Computed values

Within r2SCAN meta-GGA, substitutional Sc on the Si site at the C core of the basal 30° Shockley partial dislocation in SiC in P6$_3$mc (4H polytype, Burgers vector 1/3⟨1-100⟩, line along ⟨11-20⟩, glide plane (0001), core structure: glide set, with its core atoms paired along the line, one defect per 12.3 Å of line) is found to have a distance between Sc and its closest neighboring atom at the core, charge -1 of 2.10 angstrom, a q_Löwdin(Sc) at the dislocation core, defect charge q = -1 of 1.08 e, a core-centre distance of the minimum-energy site, charge -1 of 2.7 angstrom and an excess Voronoi cell volume in the defect-free core at its preferred segregation site (charge state -1) of 4.2 %.